| formula | space group | method | nearest neighbours (Ti–Fe) [Å] | nearest neighbours (Ti–Co) [Å] |
|---|---|---|---|---|
| Ti₃FeCo₂ intermetallic | P4/mmm, #123 | r²SCAN | 2.57 | 2.58 |